DFT results

CuAu-I ordered In0.5Ga0.5As (P-4m2, No. 115), S–vacancy defect pair (S_As–V_In), In and Ga in alternate (001) planes (the real alloy is mostly random), charge -2 | DFT-r2SCAN (remark: such values missed their lab check; one k-point can split like atoms by about 0.3 eV) | defect-induced change in the 3d binding energy of one arsenic atom 2.8 Å from the center of the defect (initial-state model, relative to the perfect crystal) -0.91 eV | mean initial-state As 3d binding energy shift of 2 atoms at 3.0 Å from the defect centre, relative to the pristine crystal -0.92 eV | mean initial-state As 3d binding energy shift of 2 atoms at 4.1 Å from the defect centre, relative to the pristine crystal -0.36 eV | mean initial-state As 3d binding energy shift of 2 atoms at 5.1 Å from the defect centre, relative to the pristine crystal -0.24 eV